At the DD-r²SCAN level, the O-Cd pair (O_{P}–Cd_{Ga}) in GaP (minimum-energy configuration at every charge state) (remark: not checked against measurements) shows a relaxation volume (charge -2, Fermi level at the valence band top) of -4.6 Å³, a relaxation volume (charge -2, Fermi level at the conduction band bottom) of 1.2 Å³, a slope of the formation energy with tensile biaxial strain in the (001) plane (charge -2, Fermi level at the valence band top, minimum over orientations) of -25 meV/%, a slope of the formation energy with tensile biaxial strain in the (001) plane (charge -2, Fermi level at the valence band top, maximum over orientations) of 140 meV/%, a slope of the formation energy with tensile strain under uniaxial stress along [110] (charge -2, Fermi level at the valence band top, minimum over orientations) of -52 meV/% and a slope of the formation energy with tensile strain under uniaxial stress along [110] (charge -2, Fermi level at the valence band top, maximum over orientations) of 68 meV/%.

According to ωB97M-V/SMD//B3LYP-D4 with 12 explicit outer waters and a learned potential's vibrations, the aqueous conversion of [Sn(C3H3O4)(H2O)3]⁺ (seesaw, singlet, ligand bound by 1 carboxyl O, protonated at carboxyl O) to [Sn(C3H3O4)(H2O)4]⁺ (square pyramidal, singlet, ligand bound by 1 carboxyl O, protonated at carboxyl O) (balanced by liquid water; ligand, in any protonation state: malonate) (remark: not checked against measurements; unsure by about 10 kJ/mol) has a standard Gibbs energy change at 25 °C of 19.0 kJ/mol.

At the rev-vdW-DF2//r²SCAN+rVV10 level, the etch reaction SnF4(s) + 2 CH3COOH(g) → SnF2(CH3COO)2(g) + 2 HF(g) of SnF4 (bulk) in I4/mmm (remark: only r2SCAN+rVV10 has a lab check's verdict) shows an overall reaction energy per atom removed of 0.84 eV.

According to rev-vdW-DF2, SiH3Cl* dissociation to SiH2Cl* + H* on the Co/Si termination of CoSi(100), EtCp-precovered at 1.9 nm⁻² (A = 1.56 nm²) (remark: this method missed its lab check on clean surfaces' barriers; it may split as it lands) has an activation barrier from the adsorbed reactant of 0.47 eV.

At the HSE level, the Ta-C pair (Ta_{Hf}–C_{O}) in monoclinic HfO2 (charge -2, spin 1/2, on the O site with 4 Hf at a mean 2.20 Å, about C1 symmetry, nucleus: O with 3 Hf at 2.13 to 2.24 Å and 1 Ta at 2.20 Å, 2.2 Å from the atom with the most spin) shows an isotropic ¹⁷O hyperfine coupling a of -0.17 MHz, an axial ¹⁷O hyperfine coupling b (A∥ = a + 2b) of -4.89 MHz, a quadrupole coupling eQVzz/h of ¹⁷O of -1.04 MHz, a field-gradient asymmetry η of 0.68, a net spin on the atom (in its Voronoi cell) of 0.048 electrons and a net p spin on the atom (in its PAW sphere) of 0.010 electrons.

According to LAK on r²SCAN geometries, an H atom (neighbours In at 1.78 Å (which has 4 O), Zn at 1.80 Å (3 O); nearest O at 2.48 and 2.57 Å) at an O vacancy holding one H (charge -1; as H on metal; the missing O was bonded to 2 In and 1 Ga; nearest metals In at 1.9 Å, Ga at 1.9 Å, In at 2.4 Å, Zn at 2.6 Å and Zn at 3.3 Å) in a-In–Ga–Zn–O with cation ratio In:Ga:Zn = 2:1:3 (remark: such values missed their lab check, which had only other elements; a learned potential made the glass; it may ionize in a larger cell; metals trap two of the electrons, and in HSE06 such forms are almost never as stable as charge +1) has a quadrupole coupling C_Q of ²H of 0.070 MHz and a field-gradient asymmetry η of 0.21.

At the HSE level, Pd on the Ti site in rutile TiO2 (spin magnetic moments of 1 and 2 μB in charge states -1 and -2, respectively) (remark: a lower electronic state was found; depends on the cell's size; such values missed their lab check) shows a relaxation energy (charge -1, from the geometry of charge -2) of 1.16 eV, a Huang Rhys factor (charge -1, from the geometry of charge -2) of 25, an effective phonon energy (charge -1, along the -1/-2 configuration coordinate) of 41 meV, a relaxation energy (charge -2, from the geometry of charge -1) of 1.17 eV, a Huang Rhys factor (charge -2, from the geometry of charge -1) of 26 and an effective phonon energy (charge -2, along the -1/-2 configuration coordinate) of 39 meV.

At the harmonic transition-state theory on rev-vdW-DF2 level, the surface reaction HCOOH* → HCO* + OH* on Ru(10-15) precovered with 1.8 (EtCp)/nm² (A = 1.69 nm²) (remark: this method missed its lab check on clean surfaces' barriers; any barrier to entering the layer is left out) shows a log10 of the reaction probability per collision from the gas (300 °C, if the layer doesn't block it) of 0.0.

According to LAK ΔSCF on r²SCAN geometries, a Ga atom (with a share of the trapped electrons; neighbours O at 1.88, 1.90 and 1.91 Å; nearest metal Ga at 2.55 Å; 1.47 Å from the defect) at an O vacancy (charge 0; the missing O was bonded to 2 Ga and 1 Zn; nearest metals Ga at 1.5 Å, Ga at 1.5 Å, Zn at 2.1 Å, Zn at 3.0 Å and Zn at 3.4 Å) in a-GaZnO (Ga:Zn = 1:5) (remark: not checked against measurements; a learned potential made the glass) has a core-level Ga 2p binding-energy shift (relative to its element's mean in the defect-free film) of 0.00 eV.

At the HSE level, Sb on the La site in A-type La2O3 (overall spin moment 1 μB when the defect charge is -1, 0 μB when it is -2, metastable arrangement when it is -2) (remark: one charge is never the lowest (negative U); the host also self-traps holes; from an extrapolated curve; such barriers missed their lab check, and real ones can be far lower) shows a classical capture barrier from the configuration-coordinate curves (hole capture at charge -2) of 2.34 eV.

At the r²SCAN molecular dynamics level, the recoil ejection of H from the surface of α-cristobalite SiO2(101) with 4.9 F per nm², after adding 0.6 HF per nm² (outermost H atom with 1 H-O bond to the surface, 6.58 eV recoil along the outward surface normal, 1.63 nm² cell, 0 K, single trajectory) shows a greatest force pulling the H back of 5.50 eV/Å, a rise of the H at the greatest force of 0.53 Å, an angle of its flight from the normal (as the H comes clear) of 56 degrees, a kinetic energy of its lateral motion (as the H comes clear) of 0.60 eV, a kinetic energy of the slab (as the H comes clear) of 0.14 eV and a largest displacement in the slab (as the H comes clear) of 0.22 Å.

According to RPBE on rescaled r²SCAN geometries, the O interstitial in TiC in No. 225 (O kicks out one C and occupies its site, H2O and H2 partial pressures of 1 bar each, neglecting compound formation) (remark: not checked against measurements) has a log10 of the solubility in O atoms per host atom (100 °C) of -20.8, a log10 of the solubility in O atoms per host atom (400 °C) of -12.1 and a log10 of the solubility in O atoms per host atom (800 °C) of -8.0.

At the r²SCAN on r²SCAN+rVV10 geometries level, a free-standing (101) film of 6 cation layers cut from tetragonal (P42/nmc) Hf0.5Zr0.5O2 (indexed on a 3.6 × 3.6 × 5.2 Å cell, Hf and Zr in alternate planes, with 2 H2O taken up on each face, doped with 2 N for O and 1 O vacancy per 45 Å² cell, dopants in the outermost cation layer at the face with the higher vacuum level before doping) (remark: not checked against measurements) shows a solution energy (taking up NH3 and giving off H2O) of 1.246 eV per N.

At the r²SCAN+rVV10 on rev-vdW-DF2 geometries level, an ordered monolayer of the amine C10H6F17N (R-NH2 → RNH2*, R = 1H,1H,2H,2H-perfluorodecyl) on bare CoSi2(111), ending in a Si-Co-Si trilayer (2.34 molecules/nm², 2 per cell) (remark: this kind of calculation missed its lab check; such changes were mostly too negative) shows a change in work function on coating of -1.60 eV.

According to r²SCAN+rVV10, the reaction H* + H* → H2(g) (recombinative desorption) at neighbouring atoms of two dimers in one row (Ge-H and Si-H) on Ge(001)-2x1:H (surface supercell of 2.56 nm²) has a zero-point correction to the activation barrier of -0.06 eV and a zero-point correction to the reaction energy (to the separated products) of -0.14 eV.

According to r²SCAN molecular dynamics, the recoil ejection of SiF2(NH2)(NH3) from the surface of reconstructed NH2,NH-terminated amorphous Si3N4 after addition of HF at 6.9 per nm² (kick along the outward normal to the group fragment of 1 Si, 2 F, 2 N and 5 H as a whole, which has 1 Si-N bond to the surface and whose Si lies 1.24 Å below the highest atom, 1.16 nm² cell at 0 K, one trajectory after a recoil of 7.98 eV) (remark: may be off, as the trajectory didn't conserve energy well; a learned potential made the glass) has a gain in potential energy (at 13.3 fs) of 1.16 eV, a gain in potential energy (at 29.8 fs) of 2.63 eV, a gain in potential energy (at 49.3 fs) of 4.10 eV, a gain in potential energy (at 79.3 fs) of 5.35 eV, a gain in potential energy (at 147.06 fs) of 5.02 eV and a gain in potential energy (at 243.02 fs) of 5.22 eV.

At the HSE level, N3≡Ga• + SH near the polar-face SiO2/GaN interface (depth 0.6 Å in the GaN, Ga-polar (0001) face against SiO2, interface 1) (remark: one site in one model; the passivant also bonds to other atoms; its depth differs with its charge) shows a net spin moment (charge state +1) of 1 μB and a largest Hirshfeld spin of one atom, on S (charge state +1) of 0.43 μB.

According to PBEsol ΔSCF on r²SCAN+rVV10 geometries, a surface Ta atom (bonded to H and 3 N, and to O of the adsorbate; level with the adsorbate-free surface's top heavy atom) beside reacted hexafluoroacetylacetone (enol) (split into C5HF6O2 (on Ta) and H (on Ta)) on bare θ-TaN(0001), ending in Ta (θ = 1.12 nm⁻²) (remark: its lab check passed, but had no case like this; the surface is metastable, as it has a lower form; other products may be lower) has a core-level Ta 4f7/2 binding-energy shift (relative to the substrate's own line) of -0.27 eV.

According to ωB97M-V/C-PCM//B3LYP-D4, the aqueous cleavage of the Sn-O bond of Sn(OH)3-OSn(OH)2CH3 (a cluster model of a tin-oxo resist) by F⁻ (3 added explicit waters, c(etchant) = 1 mol/L, via initial addition of the new group to the metal) (remark: this method missed its lab check; the change with temperature is unreliable; the metal has fewer neighbors than in many solids, so may react far more easily than its film; the metal may hold too few waters; ωB97M-V's barriers on metals are below measured ones; forms with a further bridge, which can be much lower, were left out) has a log10 of the Eyring rate per bond in s⁻¹ (80 °C, 1 mol/L of etchant) of 6.7.

According to r²SCAN on r²SCAN+rVV10 geometries, a surface Co atom (bonded to H and 9 Co, and to O of the adsorbate; 0.1 Å above the adsorbate-free surface's top heavy atom) beside the adsorbed product of the step H2O → OH* + H* (H2O dissociates at a bond to H) on clean Co(0001) (θ = 1.19 nm⁻²) (remark: the product may have lower forms) has a Bader charge of Co (ground state) of 0.28 e, a Bader charge of Co (with the core hole, counting its charge) of 0.12 e, a local spin moment of Co (ground state) of 1.91 μB and a local spin moment of Co (with the core hole) of 0.57 μB.

According to binary-encounter-Bethe (BEB) theory on G0W0 levels//ωB97X-D3(BJ), gaseous Mg(OH)2 (name: dihydroxomagnesium) (remark: not checked against measurements) has an electron energy at the peak of the ionization cross section of 80 eV.

According to HSE, V_As near the HfO2/GaAs(001) interface (Ga-terminated GaAs) (distance into GaAs from interface 1 of 7.6 Å, interface 1 being the upper (001) face of GaAs with cation termination, against HfO2, neighbours 4 Ga) (remark: one site in one model; one charge is only metastable; includes a wider rearrangement of the stack; this method missed its lab check) has a transition level above valence band of GaAs (-1/-2) of 1.44 eV, a transition level below conduction band of GaAs (-1/-2) of -0.19 eV, a transition level above valence band of amorphous HfO2 (-1/-2) of 3.58 eV and a transition level below conduction band of amorphous HfO2 (-1/-2) of 1.97 eV.

At the r²SCAN level, an O atom (bonded to 2 In and 1 Ga; 3.78 Å from the defect) at an O vacancy with one H 2.5 Å away (charge -1; as H on metal; the missing O was bonded to 4 In; the metals nearest to the vacant site are In at 1.9 Å, In at 2.0 Å, In at 2.5 Å, In at 2.7 Å and Ga at 3.6 Å) in amorphous InGaZnO4 of low density (5.53 g/cm³) (remark: such values missed their lab check; a learned potential made the glass; metals trap two of the electrons, and in HSE06 such forms are almost never as stable as charge +1; includes a lasting rearrangement of the glass) shows a quadrupole coupling C_Q of ¹⁷O of 5.09 MHz and a field-gradient asymmetry η of 0.19.

According to HSE, Mn on the Mg site in MgO (spin magnetic moments of 4 and 5 μB in charge states +1 and 0, respectively) (remark: such barriers missed their lab check, and real ones can be far lower) has a classical capture barrier from the configuration-coordinate curves (electron capture at charge +1) of 0.57 eV, a Marcus capture barrier (electron capture at charge +1) of 0.69 eV and a Marcus capture barrier (hole capture at charge 0) of 0.13 eV.